Within DD-r2SCAN, S incorporated on the O sublattice in baddeleyite-type HfO₂ (3-fold Hf-coordinated O site, mean distance 2.08 Å, total magnetic moment 0 μB for q = +4 and 1 μB for q = +3, metastable configuration for q = +3) (remark: it has rearranged away from the named sites; the same atoms are lower as another defect; a lower electronic state was found; one charge is never the lowest (negative U); such values missed their lab check) is found to have a vertical optical emission energy, conduction band to defect, charge +4 before capture of 2.17 eV.
S incorporated on the N sublattice in beta-Si₃N₄ (3-fold Si-coordinated N site, mean distance 1.74 Å, total magnetic moment 1 μB for q = -2 and 0 μB for q = -3, metastable configuration for q = -2) was studied in DD-r2SCAN (remark: it has rearranged away from the named sites; one charge is never the lowest (negative U); a lower electronic state was found; such values missed their lab check), where its vertical optical emission energy, conduction band to defect, charge -2 before capture equals 0.66 eV, its vertical defect-to-conduction-band transition energy, initial charge -3 equals 3.39 eV, its photon energy of vertical emission on hole capture at charge -3, if radiative equals 3.56 eV and its E_opt (vertical), hole photoionization to the valence band from charge -2 equals 6.29 eV.
A defect pair of a N interstitial defect and substitutional Sb in diamond cubic Si [Fd-3m] (total magnetization (μB): 0 for q = +2, 1 for q = +1) was studied in DD-r2SCAN (remark: such values missed their lab check), where its vertical optical emission energy, conduction band to defect, charge +2 before capture equals 0.94 eV and its E_opt (vertical), hole photoionization to the valence band from charge +2 equals 0.21 eV.